DFT results

Calculations on Pd in Fm-3m (+0.8% uniaxial strain along [111]) with DFT (PBEsol) yield a bulk resistivity at room temperature of 8.0 uOhm cm. Measurements on unstrained Pd (Fm-3m) find a resistivity of 10.8 μΩ cm (293 K).